Simulation summary

DFT-HSE06 predicts that tetragonal Rb4CaBiI3 (space group P4/nmm) has a calculated band gap of 1.83 eV.
DFT-r2SCAN predicts that cubic NiAgAl2 (space group Fm-3m) has a shear modulus of 46 GPa and a Young's modulus of 125 GPa.